DFT results

| crystal | symmetry | case | functional | remark | surface energy [J/m2] |
|---|---|---|---|---|---|
| B₂NP (112̄0) surface | R3m | 7.2-Å-thick slab | DFT (PBE) | doubtful: it includes the strain energy of another functional's geometry | 0.46 |
| TiSi | Cmmm | (100) surface, 5.4 Å film | DFT (PBEsol) | - | 1.80 |
| NiCuIn (112̄0) surface | P3m1 | 10.6-Å-thick slab | DFT (PBE) | - | 1.08 |
| baddeleyite-type hafnium dioxide (010) surface | - | 5.2-Å-thick slab | DFT-LDA | - | 3.08 |